Relaxed structures from a DFT study of CH3OH adsorbed on Ru(0001) precovered with 1.3 hfac per nm²

They can include metastable forms and reference structures, such as a clean host or a free molecule. Learned potentials proposed many of the starting structures, and made any amorphous part.

A slab (C11F12H6O5Ru100), relaxed in rev-vdW-DF2 with the first 50 atoms held:
134
Lattice="13.5531 0 0 -6.7765 11.7373 0 0 0 25" pbc="T T F"
Ru 0 1.565 6
Ru 2.711 1.565 6
Ru 5.421 1.565 6
Ru 8.132 1.565 6
Ru 10.842 1.565 6
Ru -1.355 3.912 6
Ru 1.355 3.912 6
Ru 4.066 3.912 6
Ru 6.777 3.912 6
Ru 9.487 3.912 6
Ru -2.711 6.26 6
Ru 0 6.26 6
Ru 2.711 6.26 6
Ru 5.421 6.26 6
Ru 8.132 6.26 6
Ru -4.066 8.607 6
Ru -1.355 8.607 6
Ru 1.355 8.607 6
Ru 4.066 8.607 6
Ru 6.776 8.607 6
Ru -5.421 10.955 6
Ru -2.711 10.955 6
Ru 0 10.955 6
Ru 2.711 10.955 6
Ru 5.421 10.955 6
Ru 1.355 0.782 8.138
Ru 4.066 0.782 8.138
Ru 6.777 0.782 8.138
Ru 9.487 0.782 8.138
Ru 12.198 0.782 8.138
Ru 0 3.13 8.138
Ru 2.711 3.13 8.138
Ru 5.421 3.13 8.138
Ru 8.132 3.13 8.138
Ru 10.843 3.13 8.138
Ru -1.355 5.477 8.138
Ru 1.355 5.477 8.138
Ru 4.066 5.477 8.138
Ru 6.777 5.477 8.138
Ru 9.487 5.477 8.138
Ru -2.711 7.825 8.138
Ru 0 7.825 8.138
Ru 2.711 7.825 8.138
Ru 5.421 7.825 8.138
Ru 8.132 7.825 8.138
Ru -4.066 10.172 8.138
Ru -1.355 10.172 8.138
Ru 1.355 10.172 8.138
Ru 4.066 10.172 8.138
Ru 6.777 10.172 8.138
Ru 5.41 1.563 10.245
Ru 10.843 1.546 10.288
Ru -0.001 1.559 10.269
Ru 2.707 1.567 10.265
Ru 8.13 1.57 10.262
Ru -1.345 3.916 10.286
Ru 1.369 3.915 10.287
Ru 4.068 3.916 10.271
Ru 6.774 3.911 10.271
Ru 9.486 3.916 10.297
Ru -2.7 6.266 10.261
Ru 0.003 6.262 10.276
Ru 2.708 6.258 10.288
Ru 5.425 6.261 10.28
Ru 8.124 6.258 10.284
Ru -4.073 8.607 10.266
Ru -1.344 8.621 10.253
Ru 1.361 8.599 10.285
Ru 4.076 8.609 10.285
Ru 6.769 8.61 10.283
Ru -5.421 10.949 10.272
Ru 5.428 10.949 10.275
Ru -2.716 10.953 10.262
Ru 0.012 10.955 10.262
Ru 2.716 10.954 10.283
Ru 12.227 0.743 12.331
Ru 1.357 0.775 12.334
Ru 4.03 0.764 12.317
Ru 0.039 3.063 12.316
Ru 2.711 3.108 12.337
Ru 4.036 5.485 12.334
Ru 9.566 5.518 12.336
Ru 2.754 7.848 12.338
Ru 5.432 7.814 12.337
Ru 8.112 7.844 12.334
Ru 1.364 10.15 12.333
Ru -4.064 10.181 12.329
Ru -1.364 10.211 12.319
Ru 4.07 10.172 12.337
Ru 6.783 10.171 12.341
Ru 6.737 0.741 12.374
Ru 9.475 0.79 12.352
Ru 5.368 3.12 12.401
Ru 10.903 3.078 12.359
Ru 8.167 3.153 12.407
Ru -1.34 5.427 12.426
Ru 1.354 5.447 12.367
Ru 6.818 5.465 12.359
Ru -2.719 7.902 12.358
Ru 0.025 7.881 12.429
O 8.632 1.82 14.097
O 7.282 4.285 14.091
O 0.054 5.606 14.072
O -2.744 5.728 14.075
C 7.382 1.24 14.334
C 6.137 3.544 14.348
C -2.615 7.092 14.316
C 6.2 2.095 14.434
C -0.001 6.965 14.369
C -1.274 7.662 14.45
O 10.814 3.078 14.52
H 9.996 2.569 14.765
H 5.36 1.632 14.958
F 4.861 5.467 15.04
F 8.653 7.279 15.04
H -1.236 8.612 14.987
F 2.293 7.061 15.105
H -0.861 3.541 15.207
F 1.711 11.047 15.194
H 12.279 1.787 15.307
C 7.489 0.194 15.434
C 11.9 2.815 15.431
C 5.25 4.209 15.399
C -3.607 7.558 15.378
C 1.001 7.298 15.472
F 4.124 3.498 15.642
F -3.526 8.891 15.603
F -0.439 11.234 15.599
F 0.924 8.585 15.864
H 11.542 2.971 16.458
F 7.775 0.782 16.628
F 5.916 4.335 16.571
F 0.765 6.522 16.56
F -3.378 6.932 16.559

A slab (C11F12H6O5Ru100), relaxed in rev-vdW-DF2 with the first 50 atoms held:
134
Lattice="13.5531 0 0 -6.7765 11.7373 0 0 0 25" pbc="T T F"
Ru 0 1.565 6
Ru 2.711 1.565 6
Ru 5.421 1.565 6
Ru 8.132 1.565 6
Ru 10.842 1.565 6
Ru -1.355 3.912 6
Ru 1.355 3.912 6
Ru 4.066 3.912 6
Ru 6.777 3.912 6
Ru 9.487 3.912 6
Ru -2.711 6.26 6
Ru 0 6.26 6
Ru 2.711 6.26 6
Ru 5.421 6.26 6
Ru 8.132 6.26 6
Ru -4.066 8.607 6
Ru -1.355 8.607 6
Ru 1.355 8.607 6
Ru 4.066 8.607 6
Ru 6.776 8.607 6
Ru -5.421 10.955 6
Ru -2.711 10.955 6
Ru 0 10.955 6
Ru 2.711 10.955 6
Ru 5.421 10.955 6
Ru 1.355 0.782 8.138
Ru 4.066 0.782 8.138
Ru 6.777 0.782 8.138
Ru 9.487 0.782 8.138
Ru 12.198 0.782 8.138
Ru 0 3.13 8.138
Ru 2.711 3.13 8.138
Ru 5.421 3.13 8.138
Ru 8.132 3.13 8.138
Ru 10.843 3.13 8.138
Ru -1.355 5.477 8.138
Ru 1.355 5.477 8.138
Ru 4.066 5.477 8.138
Ru 6.777 5.477 8.138
Ru 9.487 5.477 8.138
Ru -2.711 7.825 8.138
Ru 0 7.825 8.138
Ru 2.711 7.825 8.138
Ru 5.421 7.825 8.138
Ru 8.132 7.825 8.138
Ru -4.066 10.172 8.138
Ru -1.355 10.172 8.138
Ru 1.355 10.172 8.138
Ru 4.066 10.172 8.138
Ru 6.777 10.172 8.138
Ru 5.41 1.563 10.245
Ru 10.843 1.546 10.288
Ru -0.001 1.559 10.269
Ru 2.707 1.567 10.265
Ru 8.13 1.57 10.262
Ru -1.345 3.916 10.286
Ru 1.368 3.915 10.287
Ru 4.068 3.916 10.271
Ru 6.774 3.911 10.271
Ru 9.486 3.916 10.297
Ru -2.7 6.266 10.261
Ru 0.003 6.262 10.276
Ru 2.708 6.258 10.288
Ru 5.425 6.261 10.28
Ru 8.124 6.258 10.284
Ru -4.073 8.607 10.266
Ru -1.344 8.621 10.252
Ru 1.361 8.599 10.285
Ru 4.076 8.609 10.285
Ru 6.769 8.61 10.283
Ru -5.421 10.949 10.272
Ru 5.428 10.949 10.275
Ru -2.716 10.953 10.262
Ru 0.012 10.955 10.262
Ru 2.716 10.954 10.283
Ru 12.227 0.744 12.331
Ru 1.357 0.775 12.334
Ru 4.029 0.764 12.317
Ru 0.039 3.063 12.316
Ru 2.711 3.108 12.337
Ru 4.037 5.486 12.333
Ru 9.566 5.518 12.336
Ru 2.754 7.848 12.337
Ru 5.432 7.814 12.337
Ru 8.112 7.844 12.334
Ru 1.364 10.15 12.333
Ru -4.064 10.181 12.329
Ru -1.364 10.211 12.319
Ru 4.07 10.172 12.337
Ru 6.783 10.171 12.341
Ru 6.737 0.741 12.374
Ru 9.475 0.79 12.352
Ru 5.367 3.12 12.401
Ru 10.903 3.078 12.359
Ru 8.166 3.153 12.407
Ru -1.34 5.428 12.426
Ru 1.354 5.447 12.367
Ru 6.818 5.465 12.359
Ru -2.719 7.903 12.357
Ru 0.025 7.881 12.429
O 8.631 1.819 14.097
O 7.282 4.285 14.091
O 0.054 5.607 14.072
O -2.744 5.729 14.075
C 7.381 1.24 14.334
C 6.137 3.544 14.348
C -2.615 7.094 14.315
C 6.199 2.095 14.434
C 0 6.966 14.369
C -1.273 7.663 14.45
O 10.808 3.082 14.52
H 9.994 2.568 14.766
H 5.359 1.633 14.958
F 4.861 5.468 15.039
F 8.654 7.281 15.04
H -1.235 8.613 14.987
F 2.294 7.061 15.104
H -0.878 3.575 15.22
F 1.711 11.048 15.196
H 12.288 1.815 15.318
C 7.488 0.194 15.434
C 11.892 2.837 15.438
C 5.251 4.21 15.399
C -3.606 7.56 15.378
C 1.003 7.299 15.471
F 4.124 3.499 15.643
F -3.525 8.893 15.602
F -0.44 11.233 15.598
F 0.926 8.586 15.862
H 11.524 2.989 16.463
F 7.771 0.783 16.629
F 5.916 4.337 16.571
F 0.766 6.524 16.56
F -3.378 6.935 16.559

A slab (C11F12H6O5Ru100), relaxed in rev-vdW-DF2 with the first 50 atoms held:
134
Lattice="13.5531 0 0 -6.7765 11.7373 0 0 0 25" pbc="T T F"
Ru 0 1.565 6
Ru 2.711 1.565 6
Ru 5.421 1.565 6
Ru 8.132 1.565 6
Ru 10.842 1.565 6
Ru -1.355 3.912 6
Ru 1.355 3.912 6
Ru 4.066 3.912 6
Ru 6.777 3.912 6
Ru 9.487 3.912 6
Ru -2.711 6.26 6
Ru 0 6.26 6
Ru 2.711 6.26 6
Ru 5.421 6.26 6
Ru 8.132 6.26 6
Ru -4.066 8.607 6
Ru -1.355 8.607 6
Ru 1.355 8.607 6
Ru 4.066 8.607 6
Ru 6.776 8.607 6
Ru -5.421 10.955 6
Ru -2.711 10.955 6
Ru 0 10.955 6
Ru 2.711 10.955 6
Ru 5.421 10.955 6
Ru 1.355 0.782 8.138
Ru 4.066 0.782 8.138
Ru 6.777 0.782 8.138
Ru 9.487 0.782 8.138
Ru 12.198 0.782 8.138
Ru 0 3.13 8.138
Ru 2.711 3.13 8.138
Ru 5.421 3.13 8.138
Ru 8.132 3.13 8.138
Ru 10.843 3.13 8.138
Ru -1.355 5.477 8.138
Ru 1.355 5.477 8.138
Ru 4.066 5.477 8.138
Ru 6.777 5.477 8.138
Ru 9.487 5.477 8.138
Ru -2.711 7.825 8.138
Ru 0 7.825 8.138
Ru 2.711 7.825 8.138
Ru 5.421 7.825 8.138
Ru 8.132 7.825 8.138
Ru -4.066 10.172 8.138
Ru -1.355 10.172 8.138
Ru 1.355 10.172 8.138
Ru 4.066 10.172 8.138
Ru 6.777 10.172 8.138
Ru -5.421 10.961 10.248
Ru -0.007 1.57 10.262
Ru 2.712 1.571 10.263
Ru 5.411 1.552 10.256
Ru 8.13 1.56 10.266
Ru 10.848 1.559 10.291
Ru -1.342 3.917 10.273
Ru 1.36 3.914 10.278
Ru 4.066 3.917 10.272
Ru 6.777 3.897 10.266
Ru 9.496 3.901 10.287
Ru -2.694 6.27 10.277
Ru 0.007 6.261 10.274
Ru 2.706 6.266 10.28
Ru 5.418 6.268 10.282
Ru 8.123 6.265 10.287
Ru -4.072 8.605 10.27
Ru -1.353 8.602 10.283
Ru 1.359 8.598 10.287
Ru 4.068 8.604 10.28
Ru 6.779 8.612 10.265
Ru -2.707 10.944 10.267
Ru 0.009 10.954 10.283
Ru 2.71 10.957 10.288
Ru 5.418 10.955 10.275
Ru 1.354 0.822 12.316
Ru 4.024 0.77 12.322
Ru 12.225 0.776 12.332
Ru 0.031 3.135 12.328
Ru 2.706 3.124 12.334
Ru 6.79 5.398 12.333
Ru -1.316 5.494 12.328
Ru 1.364 5.477 12.34
Ru 4.038 5.487 12.332
Ru 9.537 5.472 12.294
Ru 0 7.82 12.339
Ru 2.724 7.822 12.337
Ru 1.357 10.126 12.339
Ru -1.331 10.175 12.332
Ru 4.041 10.191 12.333
Ru 6.731 0.727 12.416
Ru 9.502 0.792 12.352
Ru 5.367 3.107 12.387
Ru 8.17 3.153 12.405
Ru 10.905 3.162 12.375
Ru -2.728 7.812 12.368
Ru 5.458 7.802 12.355
Ru 8.137 7.751 12.441
Ru -4.049 10.219 12.393
Ru 6.758 10.233 12.394
O 8.693 1.817 14.077
O 7.285 4.252 14.092
O -4.041 7.986 14.086
O 6.707 7.997 14.082
C 6.15 3.48 14.338
C -4.14 9.352 14.341
C 6.797 9.361 14.335
C 7.466 1.21 14.36
C -5.448 9.993 14.433
C 6.264 2.029 14.453
O 10.86 3.128 14.58
H 10.046 2.58 14.752
H 5.438 1.552 14.985
F 4.501 9.528 15.046
H -5.442 10.947 14.966
H -1.888 4.937 15.147
H 9.865 4.929 15.068
F 4.875 5.389 15.051
F 1.689 10.888 15.108
F -1.907 9.337 15.194
C 5.262 4.128 15.397
C 10.761 4.348 15.351
C -3.17 9.764 15.442
C 5.791 9.809 15.395
C 7.649 0.182 15.47
F 4.137 3.411 15.631
F -3.133 11.11 15.614
F 5.859 11.142 15.629
F -0.293 11.389 15.881
H 10.716 4.09 16.419
F 8.238 0.767 16.549
F 5.925 4.241 16.574
F -3.537 9.22 16.631
F 6.018 9.176 16.568

A slab (C11F12H6O5Ru100), relaxed in rev-vdW-DF2 with the first 50 atoms held:
134
Lattice="13.5531 0 0 -6.7765 11.7373 0 0 0 25" pbc="T T F"
Ru 0 1.565 6
Ru 2.711 1.565 6
Ru 5.421 1.565 6
Ru 8.132 1.565 6
Ru 10.842 1.565 6
Ru -1.355 3.912 6
Ru 1.355 3.912 6
Ru 4.066 3.912 6
Ru 6.777 3.912 6
Ru 9.487 3.912 6
Ru -2.711 6.26 6
Ru 0 6.26 6
Ru 2.711 6.26 6
Ru 5.421 6.26 6
Ru 8.132 6.26 6
Ru -4.066 8.607 6
Ru -1.355 8.607 6
Ru 1.355 8.607 6
Ru 4.066 8.607 6
Ru 6.776 8.607 6
Ru -5.421 10.955 6
Ru -2.711 10.955 6
Ru 0 10.955 6
Ru 2.711 10.955 6
Ru 5.421 10.955 6
Ru 1.355 0.782 8.138
Ru 4.066 0.782 8.138
Ru 6.777 0.782 8.138
Ru 9.487 0.782 8.138
Ru 12.198 0.782 8.138
Ru 0 3.13 8.138
Ru 2.711 3.13 8.138
Ru 5.421 3.13 8.138
Ru 8.132 3.13 8.138
Ru 10.843 3.13 8.138
Ru -1.355 5.477 8.138
Ru 1.355 5.477 8.138
Ru 4.066 5.477 8.138
Ru 6.777 5.477 8.138
Ru 9.487 5.477 8.138
Ru -2.711 7.825 8.138
Ru 0 7.825 8.138
Ru 2.711 7.825 8.138
Ru 5.421 7.825 8.138
Ru 8.132 7.825 8.138
Ru -4.066 10.172 8.138
Ru -1.355 10.172 8.138
Ru 1.355 10.172 8.138
Ru 4.066 10.172 8.138
Ru 6.777 10.172 8.138
Ru 6.778 8.597 10.25
Ru -5.4 10.955 10.241
Ru -0.003 1.566 10.272
Ru 2.706 1.573 10.269
Ru 5.408 1.565 10.253
Ru 8.13 1.567 10.265
Ru 10.838 1.568 10.29
Ru -1.341 3.917 10.273
Ru 1.358 3.909 10.279
Ru 4.063 3.92 10.274
Ru 6.782 3.909 10.279
Ru 9.492 3.914 10.299
Ru -2.71 6.259 10.28
Ru 0.003 6.26 10.269
Ru 2.708 6.264 10.277
Ru 5.433 6.252 10.282
Ru 8.124 6.277 10.304
Ru -4.072 8.61 10.276
Ru -1.353 8.609 10.278
Ru 1.356 8.606 10.285
Ru 4.067 8.613 10.27
Ru 0.005 10.948 10.28
Ru -2.701 10.953 10.268
Ru 2.716 10.955 10.294
Ru 5.407 10.971 10.258
Ru 1.355 0.801 12.323
Ru 4.034 0.786 12.313
Ru 9.475 0.807 12.341
Ru 12.213 0.787 12.33
Ru 0.039 3.126 12.327
Ru 2.703 3.128 12.343
Ru -1.321 5.492 12.325
Ru 1.359 5.475 12.338
Ru 4.035 5.488 12.327
Ru 9.532 5.508 12.324
Ru -2.674 7.8 12.333
Ru 0.008 7.82 12.336
Ru 2.675 7.804 12.328
Ru 5.371 7.834 12.337
Ru 1.352 10.137 12.339
Ru -1.332 10.174 12.329
Ru 6.766 10.207 12.288
Ru 6.727 0.739 12.383
Ru 5.364 3.121 12.401
Ru 8.178 3.153 12.426
Ru 10.904 3.159 12.378
Ru 6.799 5.445 12.358
Ru 4.106 10.118 12.382
Ru -4.058 10.175 12.363
Ru 8.142 7.838 12.497
O 8.654 1.786 14.109
O 7.299 4.258 14.095
O 5.055 9.078 14.073
C 7.404 1.202 14.341
C 6.354 9.618 14.279
O -4.147 9.822 14.347
C 6.226 2.056 14.449
C 6.154 3.508 14.351
O 10.949 2.892 14.548
C 7.333 8.507 14.488
C -4.796 8.661 14.523
H 10.065 2.504 14.785
H 5.384 1.597 14.971
F -2.718 7.597 15.043
H 6.93 7.627 15.004
F 4.951 5.453 15.096
F 1.615 10.87 15.061
F 5.326 11.623 15.108
H -1.208 4.244 15.214
C 7.496 0.106 15.397
C 5.29 4.171 15.42
C -4.023 7.727 15.447
C 6.273 10.668 15.385
C -2.187 3.865 15.533
F 9.006 6.477 15.517
F 4.141 3.495 15.647
H 10.646 4.692 15.594
F -0.471 11.243 15.617
F -6.116 11.315 15.587
H 11.462 3.36 16.505
F 7.922 0.62 16.581
F 5.961 4.242 16.597
F 5.909 10.108 16.568
F -3.986 8.219 16.703
